[PBE+D3(BJ)] BGaNP in P-6m2, No. 187, +2.4% (0001) biaxial strain: εzz (z normal to the (0001) plane) = -0.122 %
[DFT (PBEsol)] InMo3Se3 in P63/m, No. 176, -3% (0001) biaxial strain: εzz (z normal to the (0001) plane) = 0.778 %
[DFT (PBEsol)] Co3Ta in R-3m, No. 166, +1.2% (0001) biaxial strain: εzz (z normal to the (0001) plane) = -0.768 %
[DFT (PBEsol)] α-N4Si3, -3% (0001) biaxial strain: εzz (z normal to the (0001) plane) = 1.961 %
[DFT (PBE)] GaIn2O6Sc in R3, No. 146, +1.2% (0001) biaxial strain: εzz (z normal to the (0001) plane) = -1.065 %
[DFT (PBE)] Ag5F6Li in P-3m1, No. 164, -2% (0001) biaxial strain: εzz (z normal to the (0001) plane) = 1.696 %
[DFT (PBE)] CoFeSi in P-3m1, No. 164, -1.2% (0001) biaxial strain: εzz (z normal to the (0001) plane) = 0.796 %
[DFT (PBE)] C2Si9Sn in P3, No. 143, -1% (0001) biaxial strain: εzz (z normal to the (0001) plane) = 0.357 %